Computed values

With PBEsol, we obtain for orthorhombic VTiTa₂C₄ in Pmmm, #47 (+1.6% biaxial strain in the (010) plane) a lattice constant a of 3.124 Å, a lattice constant b of 4.322 Å, a lattice constant c of 6.252 Å, a density of 10.01 g/cm³, a mean distance to the nearest neighbour of 2.161 Å and a shortest distance from C to its first shell of neighbours of 2.161 Å.